Calculated properties

monoclinic NiN2H6I2 (C2/m) by r2SCAN+rVV10 → density 3.77 g cm⁻³, signed distance to the hull of all other phases (positive above) -24 meV/atom, E_coh per atom 3.31 eV per atom
orthorhombic TiCrOCl7 (Fmm2) by DFT (PBE) → computed smallest direct band-gap energy E_g,dir 0.88 eV